Simulation summary

Crystal	Space group	System	Theory	Remark	Result
ordered Hf0.5Zr0.5O2	Pc, No. 7	interstitial O neighboring a W-on-Hf substitution, polar orthorhombic phase, Hf and Zr in alternate (001) planes, charge -1, spin 1/2, about C1 symmetry, nucleus: Hf with 7 O at 2.02 to 2.35 Å, 3.66 Å from the atom with the most spin	PBEsol on HSE06 geometries	hardly checked against measurements for such a metal; the isotropic part lacks core polarization	isotropic ¹⁷⁷Hf hyperfine coupling a 10.0 MHz; axial ¹⁷⁷Hf hyperfine coupling b (A∥ = a + 2b) 0.55 MHz
S/4H-SiC(11-20) at 14.9 S per nm², starting from the bare surface	-	removal of one surface atom as Si(g), simulation cell with a 1.07 nm² cross-section parallel to the surface	r²SCAN+rVV10	not checked against measurements; a rebuilt layer, which a real surface needn't reach; an upper bound	removal energy (at the easiest site found, with any ligands taken from the surface) 5.97 eV
bare amorphous InGaZnO4	-	one impact of a neutral 25 eV H atom, incident along the normal, aimed at a point 0.1 Å from the highest In atom, on a line that passes 1.69 Å from O at the top and 0.10 Å from In 1.2 Å below the top, slab at 0 K, depths below the host's highest atom, negative above it	r²SCAN molecular dynamics	the pseudopotentials make the closest collision's repulsion too high; one trajectory, not a mean; a learned potential made the glass	gain in potential energy (at 0.1 fs) -0.04 eV; gain in potential energy (at 1 fs) -0.09 eV; gain in potential energy (at 1.9 fs) -0.13 eV; gain in potential energy (at 2.9 fs) 0.55 eV; gain in potential energy (at 3.8 fs) 11.80 eV; gain in potential energy (at 4.4 fs) 24.65 eV
CH2CHCHC* → CHCHCHC* + H* on Al/Ru-terminated RuAl(110)	-	-	harmonic transition-state theory on RPBE//rev-vdW-DF2	-	log10 of the forward rate constant in s⁻¹ (200 °C) 10.4; log10 of the forward rate constant in s⁻¹ (300 °C) 10.9; log10 of the forward rate constant in s⁻¹ (400 °C) 11.2; log10 of the backward rate constant in s⁻¹ (300 °C, per site at unit coverages) 7.3
Si dangling bond (Ge, O, Si back bonds) near the interface in HfO2/SiO2/Si0.75Ge0.25(001) strained to match Si	-	0.6 Å into the Si0.75Ge0.25 from interface 1, the upper (001) face of Si0.75Ge0.25 against SiO2, total charge 0, reaction: Si-F → bare Si + F in a nearby bond	HISS	one path at one site in one model; more than one step, with one saddle converged; a lower spin state wasn't relaxed; not checked against measurements	forward barrier 3.19 eV; reverse barrier 0.71 eV
parallel bilayer of WSi2N4 sliding from AbBcBbA BcCaCcB to AbBcBbA CaAbAaC stacking	-	ε_xx = ε_yy = -4%, atomic planes listed from the bottom, A/B/C for anions and a/b/c for cations	r²SCAN+rVV10	not checked against measurements	lattice constant (fixed at the lone layer's with this strain) 2.779 Å; change in the electrostatic potential step (vacuum above minus below) -167.2 mV; switchable 2D polarization (half the magnitude of the change in the vertical dipole per area) 0.740 pC/m; interlayer binding energy 27.80 meV/Å²; sliding barrier 9.40 meV per unit cell; sliding barrier per area 1.404 meV/Å²
ferroelectric o-phase (Pca21) Hf0.5Zr0.5O2 (001) layer between two grounded V (110) contacts	-	8 cation planes thick, ordered alloy, bcc V strained to fit the film, abrupt single-domain model, polarization counted from cubic fluorite, polarized from bottom to top, with one O moved from the film's outermost layer into the electrode at the top interface, one per 79 Å², neutral cell	spin-polarized r²SCAN+rVV10 on geometries relaxed without spin	the same calculation in r2SCAN+rVV10 missed its lab check	energy to move that O into the electrode 0.54 eV
an intermediate of the gas-phase ligand exchange Nb(N(CH3)2)5 + Al(CH3)3 → Nb(N(CH3)2)4(CH3) + Al(N(CH3)2)(CH3)2	-	singlet, with both the old and the new bonds, off the path	PW6B95-D3(BJ)//ωB97X-D3(BJ)	not checked against measurements	enthalpy at 298 K relative to the separated reactants -87.5 kJ/mol
aqueous conversion of [GaF3(OH)(H2O)]⁻ (trigonal bipyramidal, singlet) to [GaF3(OH)]⁻ (tetrahedral, singlet)	-	liquid water as the balancing species	PBE0-D3(BJ)/SMD//B3LYP-D4 with no outer waters	not checked against measurements	standard Gibbs energy change at 25 °C -17.6 kJ/mol
wurtzite gallium nitride	P6_3mc, No. 186	F at an interstitial site neighboring a Ga vacancy defect, total spin moment of 2 μB in the 0 charge state and 1 μB in the -1 charge state	r²SCAN + one-dimensional multiphonon theory with HSE06 coupling	the same atoms are lower as another defect; the spin is unsure; from an extrapolated curve; such values missed their lab check badly, and real capture can be far faster	direct multiphonon capture cross-section at 300 K (electron capture at charge 0) 7.9e-21 cm²
Ga at the Σ5 (001) twist boundary in face-centred cubic Cu	-	area per solute atom of 0.64 nm²	r2SCAN	not checked against measurements	free-surface segregation energy from a substitutional site in bulk Cu (negative if bound) (solute at its most stable site on either fracture surface) -0.42 eV
ferroelectric o-phase (Pca21) Hf0.5Zr0.5O2 (111) layer between two grounded Ru (0001) contacts	-	6 cation planes thick, ordered alloy, hcp Ru strained to fit the film, abrupt single-domain model, polarization counted from cubic fluorite, with Hf in place of all the outermost cations at its top interface, polarized toward the top interface	PBEsol with a finer k-mesh on r²SCAN+rVV10 geometries	the same calculation in HSE06 missed its lab check	electron barrier (interface that the polarization points away from) 1.56 eV; electron barrier (interface that the polarization points toward) 1.64 eV; hole barrier (interface that the polarization points away from) 2.45 eV; hole barrier (interface that the polarization points toward) 2.37 eV